Computed values

## AlIn2N3 (space group #12)
PET-OMAD-S (machine-learned potential) results
formation energy per atom: -0.19 eV/atom

## Sn3Si5 (space group P3m1)
PET-MAD-S 1.6 (machine-learned potential) results
formation energy per atom: 0.16 eV/atom

## cotunnite-type CaH2 (space group Pnma)
PBEsol results
formation energy per atom: -0.62 eV/atom
experiment: formation enthalpy -186.2 kJ/mol (298 K)

## Mg5S3SeTe (space group Imm2)
PBE results
formation energy per atom: -1.25 eV/atom

## ordered Al0.5In1.5O3 (space group #146)
rSCAN results
remark: doubtful: it includes the strain energy of another functional's geometry
formation energy per atom: -2.20 eV/atom

## ZrWO5 (space group I4mm)
LDA results
formation energy per atom: -2.86 eV/atom

## Eu2Zn5In (space group Cmcm)
PBE+U results
formation energy per atom: -0.27 eV/atom

## BaKH3 (space group #221)
SevenNet-0 (machine-learned potential) results
formation energy per atom: -0.16 eV/atom